Calculated properties

Formula; System; Functional; Remark; Ga 1s binding energy shift in the initial-state approximation, relative to the Ga mean in the pristine film [eV]; Defect-induced initial-state shift in the Ga 1s binding energy of the same atom [eV]
InGaZnO4 (amorphous); "Ga atom (with a share of the trapped electrons; neighbours O at 1.89, 1.93 and 1.93 Å; nearest metal In at 2.64 Å; 3.13 Å from the defect) at interstitial H (charge -1; as a hydroxyl; nearest metals Ga at 2.4 Å, Zn at 2.6 Å, In at 2.8 Å, Ga at 3.1 Å and Zn at 3.3 Å)"; r2SCAN; "not checked against measurements; a learned potential made the glass; metals trap two of the electrons, and in HSE06 such forms are almost never as stable as charge +1; includes a lasting rearrangement of the glass; without the cell's charged background, about 0.2 eV higher per unit of positive charge; with the core hole its sign may differ"; 0.28; 0.31
a-In-Ga-O (cation ratio In:Ga = 1:5); "Ga atom (bonded to 4 O; 3.71 Å from the defect) at an O vacancy holding one H (charge +1; as H on metal; the missing O was bonded to 1 In and 2 Ga; nearest metals Ga at 1.8 Å, In at 2.2 Å, Ga at 2.3 Å, Ga at 3.4 Å and Ga at 3.7 Å)"; r2SCAN; "not checked against measurements; a learned potential made the glass; without the cell's charged background, about 0.2 eV higher per unit of positive charge; with the core hole its sign may differ"; 0.43; 0.21
amorphous In-Ga-Zn-O (In:Ga:Zn = 1:2:1); "Ga atom (bonded to 4 O; 3.58 Å from the defect) at an O vacancy holding two H (charge 0; as two H on metals; the missing O was bonded to 1 Ga and 3 Zn; nearest metals Zn at 1.7 Å, Zn at 1.9 Å, Zn at 1.9 Å, Ga at 2.4 Å and In at 3.5 Å)"; r2SCAN; "not checked against measurements; a learned potential made the glass; includes a lasting rearrangement of the glass; with the core hole its sign may differ"; 0.04; 0.06
a-In-Ga-O (cation ratio In:Ga = 1:1); "Ga atom (bonded to 4 O; 3.56 Å from the defect) at interstitial H (charge -1; as a hydroxyl; nearest metals Ga at 2.5 Å, In at 2.7 Å, Ga at 2.8 Å, In at 3.1 Å and Ga at 3.3 Å)"; r2SCAN; "not checked against measurements; a learned potential made the glass; it may ionize in a larger cell; metals trap two of the electrons, and in HSE06 such forms are almost never as stable as charge +1; includes a lasting rearrangement of the glass; without the cell's charged background, about 0.2 eV higher per unit of positive charge; with the core hole its sign may differ"; 0.06; 0.00
amorphous In-Ga-Zn-O (In:Ga:Zn = 3:1:2); "Ga atom (bonded to 4 O; 3.78 Å from the defect) at interstitial H (charge +1; as a hydroxyl; nearest metals In at 2.6 Å, In at 2.7 Å, In at 2.7 Å, Zn at 2.9 Å and Ga at 3.0 Å)"; r2SCAN; "not checked against measurements; a learned potential made the glass; the structure isn't a minimum in HSE06; without the cell's charged background, about 0.2 eV higher per unit of positive charge; with the core hole its sign may differ"; 0.25; -0.03
a-In-Ga-O (cation ratio In:Ga = 3:1); "Ga atom (bonded to 4 O; 3.73 Å from the defect) at interstitial H (charge -1; as H on metal; nearest metals In at 1.8 Å, In at 2.0 Å, Ga at 2.8 Å, In at 3.0 Å and Ga at 3.7 Å)"; r2SCAN; "not checked against measurements; a learned potential made the glass; usually not the lowest form at this charge; without the cell's charged background, about 0.2 eV higher per unit of positive charge; with the core hole its sign may differ"; -0.46; -0.07
a-Ga-Zn-O (cation ratio Ga:Zn = 5:1); "Ga atom (bonded to 4 O; 2.39 Å from the defect) at an O vacancy (charge +2; the missing O was bonded to 3 Ga and 1 Zn; nearest metals Ga at 1.9 Å, Zn at 2.4 Å, Ga at 2.4 Å, Ga at 2.5 Å and Ga at 3.2 Å)"; r2SCAN; "not checked against measurements; a learned potential made the glass; without the cell's charged background, about 0.2 eV higher per unit of positive charge; with the core hole its sign may differ"; 0.43; 0.08
amorphous In-Ga-Zn oxide (In:Ga:Zn = 3:1:1); "Ga atom (bonded to 4 O; 3.40 Å from the defect) at an O vacancy (charge 0; the missing O was bonded to 3 In and 1 Ga; nearest metals In at 2.1 Å, In at 2.1 Å, Ga at 2.2 Å, In at 2.4 Å and In at 2.6 Å)"; r2SCAN; "not checked against measurements; a learned potential made the glass; it may ionize in a larger cell; with the core hole its sign may differ"; 0.57; 0.05
amorphous In-Ga-Zn-O (In:Ga:Zn = 1:3:6); "Ga atom (with a share of the trapped electrons; neighbours O at 1.86, 1.89 and 1.97 Å; nearest metal Ga at 2.58 Å; 1.31 Å from the defect) at an O vacancy (charge 0; the missing O was bonded to 2 Ga and 1 Zn; nearest metals Ga at 1.3 Å, Ga at 1.3 Å, Zn at 3.0 Å, Zn at 3.0 Å and Zn at 3.5 Å)"; r2SCAN; "not checked against measurements; a learned potential made the glass; includes a lasting rearrangement of the glass; with the core hole its sign may differ"; -0.02; 0.02
amorphous In-Ga-Zn-O (In:Ga:Zn = 2:2:1); "Ga atom (bonded to 4 O; 2.96 Å from the defect) at interstitial H (charge +1; as a hydroxyl; nearest metals In at 2.3 Å, In at 2.6 Å, In at 2.7 Å, In at 2.7 Å and Ga at 3.0 Å)"; r2SCAN; "not checked against measurements; a learned potential made the glass; includes a lasting rearrangement of the glass; without the cell's charged background, about 0.2 eV higher per unit of positive charge; with the core hole its sign may differ"; 0.32; 0.01
amorphous In-Ga-Zn-O (In:Ga:Zn = 4:1:1); "Ga atom (bonded to 4 O; to 5 O without the defect; 3.73 Å from the defect) at an O vacancy (charge 0; the missing O was bonded to 3 In and 1 Zn; nearest metals In at 1.9 Å, In at 2.0 Å, In at 2.4 Å, Zn at 2.7 Å and Ga at 3.6 Å)"; r2SCAN; "not checked against measurements; a learned potential made the glass; it may ionize in a larger cell; with the core hole its sign may differ"; 0.21; 0.09
Ga2O3 (amorphous); "Ga atom (bonded to 5 O; to 4 O without the defect; 3.53 Å from the defect) at an O vacancy (charge +2; the missing O was bonded to 3 Ga; nearest metals Ga at 2.6 Å, Ga at 2.8 Å, Ga at 2.8 Å, Ga at 3.0 Å and Ga at 3.2 Å)"; r2SCAN; "not checked against measurements; a learned potential made the glass; without the cell's charged background, about 0.2 eV higher per unit of positive charge; with the core hole its sign may differ"; -0.08; 0.06
a-In-Ga-O (cation ratio In:Ga = 1:2); "Ga atom (bonded to 5 O; 3.68 Å from the defect) at interstitial H (charge -1; as a hydroxyl; nearest metals In at 2.6 Å, In at 2.7 Å, Ga at 2.9 Å, Ga at 3.0 Å and Ga at 3.2 Å)"; r2SCAN; "not checked against measurements; a learned potential made the glass; metals trap two of the electrons, and in HSE06 such forms are almost never as stable as charge +1; includes a lasting rearrangement of the glass; without the cell's charged background, about 0.2 eV higher per unit of positive charge; with the core hole its sign may differ"; 0.10; 0.08
amorphous In-Ga-Zn oxide (In:Ga:Zn = 1:1:4); "Ga atom (bonded to 4 O; 2.49 Å from the defect) at interstitial H (charge -1; as a hydroxyl; nearest metals Ga at 2.5 Å, Zn at 2.7 Å, In at 2.8 Å, Ga at 3.4 Å and Zn at 3.6 Å)"; r2SCAN; "not checked against measurements; a learned potential made the glass; metals trap two of the electrons, and in HSE06 such forms are almost never as stable as charge +1; includes a lasting rearrangement of the glass; without the cell's charged background, about 0.2 eV higher per unit of positive charge; with the core hole its sign may differ"; 0.97; 0.89
amorphous In-Ga-Zn-O (In:Ga:Zn = 1:4:1); "Ga atom (bonded to 5 O; 3.45 Å from the defect) at interstitial H (charge -1; as a hydroxyl; nearest metals Ga at 2.4 Å, Ga at 2.5 Å, Ga at 2.9 Å, In at 3.1 Å and Ga at 3.3 Å)"; r2SCAN; "not checked against measurements; a learned potential made the glass; metals trap two of the electrons, and in HSE06 such forms are almost never as stable as charge +1; without the cell's charged background, about 0.2 eV higher per unit of positive charge; with the core hole its sign may differ"; -0.45; -0.03
amorphous In-Ga-Zn oxide (In:Ga:Zn = 1:1:2); "Ga atom (neighbours O at 1.77, 1.78 and 1.83 Å; nearest metal Ga at 2.90 Å; 2.96 Å from the defect) at an O vacancy (charge +2; the missing O was bonded to 1 In, 1 Ga and 2 Zn; nearest metals Zn at 2.4 Å, In at 2.5 Å, Zn at 2.7 Å, Zn at 2.9 Å and Ga at 3.0 Å)"; r2SCAN; "not checked against measurements; a learned potential made the glass; includes a lasting rearrangement of the glass; without the cell's charged background, about 0.2 eV higher per unit of positive charge; with the core hole its sign may differ"; 1.08; 1.07
a-In-Ga-O (cation ratio In:Ga = 2:1); "Ga atom (bonded to 5 O; to 6 O without the defect; 2.09 Å from the defect) at an O vacancy (charge +2; the missing O was bonded to 3 In and 1 Ga; nearest metals Ga at 2.1 Å, In at 2.2 Å, In at 2.6 Å, In at 2.6 Å and Ga at 3.3 Å)"; r2SCAN; "not checked against measurements; a learned potential made the glass; without the cell's charged background, about 0.2 eV higher per unit of positive charge; with the core hole its sign may differ"; 0.36; 0.41
amorphous In-Ga-Zn oxide (In:Ga:Zn = 4:2:3); "Ga atom (bonded to 4 O; 2.91 Å from the defect) at an O vacancy holding one H (charge +1; as H on metal; the missing O was bonded to 1 In, 1 Ga and 2 Zn; nearest metals Zn at 1.8 Å, Zn at 2.1 Å, In at 2.5 Å, Ga at 2.9 Å and Zn at 3.4 Å)"; r2SCAN; "not checked against measurements; a learned potential made the glass; without the cell's charged background, about 0.2 eV higher per unit of positive charge; with the core hole its sign may differ"; 0.78; 0.25
amorphous In-Ga-Zn-O (In:Ga:Zn = 3:2:1); "Ga atom (neighbours O at 1.86, 1.89, 1.91 and 2.04 Å; H at 1.81 Å; nearest metal In at 3.04 Å; 1.81 Å from the defect) at interstitial H (charge -1; as H on metal; nearest metals Ga at 1.8 Å, In at 2.0 Å, Zn at 2.4 Å, In at 2.5 Å and Ga at 2.8 Å)"; r2SCAN; "not checked against measurements; a learned potential made the glass; usually not the lowest form at this charge; includes a lasting rearrangement of the glass; without the cell's charged background, about 0.2 eV higher per unit of positive charge; with the core hole its sign may differ"; 0.02; -0.04